With r2SCAN meta-GGA, we obtain for LaPd9Au3 in C2/m an average QTAIM atomic volume of La of 20.7 Å3, an average QTAIM atomic volume of Pd of 16.9 Å3 and an average QTAIM atomic volume of Au of 17.6 Å3.
Calculations on SrLaRh₂Al₄ in Amm2, #38 with r2SCAN meta-GGA yield an average QTAIM atomic volume of Sr of 19.1 Å3, an average QTAIM atomic volume of La of 24.3 Å3, an average QTAIM atomic volume of Rh of 33.7 Å3 and an average QTAIM atomic volume of Al of 14.6 Å3.
Calculations on C₁₃H₉ClF₅N in Pc, #7 with r²SCAN+rVV10 yield an average QTAIM atomic volume of C of 9.9 Å3, an average QTAIM atomic volume of H of 5.5 Å3, an average QTAIM atomic volume of N of 10.8 Å3, an average QTAIM atomic volume of Cl of 36.0 Å3 and an average QTAIM atomic volume of F of 15.2 Å3.
Calculations on Hf3Zr3IrBi2 in P-62m with r2SCAN meta-GGA yield an average QTAIM atomic volume of Hf of 17.7 Å3, an average QTAIM atomic volume of Zr of 18.3 Å3, an average QTAIM atomic volume of Ir of 28.7 Å3 and an average QTAIM atomic volume of Bi of 31.8 Å3.
Calculations on TiIr3Al2 in P4/mmm with r2SCAN meta-GGA yield an average QTAIM atomic volume of Ti of 9.0 Å3, an average QTAIM atomic volume of Ir of 22.1 Å3 and an average QTAIM atomic volume of Al of 4.2 Å3.
Calculations on Fe₂CrI₈ in Cm, #8 with r²SCAN+U+rVV10 yield an average QTAIM atomic volume of Fe of 14.8 Å3, an average QTAIM atomic volume of Cr of 11.9 Å3 and an average QTAIM atomic volume of I of 45.7 Å3.
Calculations on CaMg₂RuH₈ in P3̄m1, #164 with r2SCAN meta-GGA yield an average QTAIM atomic volume of Ca of 14.0 Å3, an average QTAIM atomic volume of Mg of 5.6 Å3, an average QTAIM atomic volume of Ru of 17.5 Å3 and an average QTAIM atomic volume of H of 8.9 Å3.
With r²SCAN+rVV10, we obtain for C₁₈H₁₅Br₂Sb in Fdd2, #43 an average QTAIM atomic volume of C of 11.9 Å3, an average QTAIM atomic volume of Sb of 16.7 Å3, an average QTAIM atomic volume of H of 6.9 Å3 and an average QTAIM atomic volume of Br of 39.0 Å3.
With r2SCAN meta-GGA, we obtain for SrC₂O₄·H₂O in P1̄, #2 an average QTAIM atomic volume of Sr of 16.7 Å3, an average QTAIM atomic volume of H of 2.5 Å3, an average QTAIM atomic volume of C of 5.5 Å3 and an average QTAIM atomic volume of O of 17.5 Å3.
With r2SCAN meta-GGA, we obtain for MnGe in C2/m, #12 an average QTAIM atomic volume of Mn of 12.5 Å3 and an average QTAIM atomic volume of Ge of 19.8 Å3.
Calculations on Sc2ZnAl3 in P63/mmc with r2SCAN meta-GGA yield an average QTAIM atomic volume of Sc of 12.8 Å3, an average QTAIM atomic volume of Zn of 22.1 Å3 and an average QTAIM atomic volume of Al of 19.3 Å3.
With r2SCAN meta-GGA, we obtain for Y2RuGa4Ge2 in I4/mmm an average QTAIM atomic volume of Y of 16.2 Å3, an average QTAIM atomic volume of Ru of 19.4 Å3, an average QTAIM atomic volume of Ga of 16.2 Å3 and an average QTAIM atomic volume of Ge of 28.9 Å3.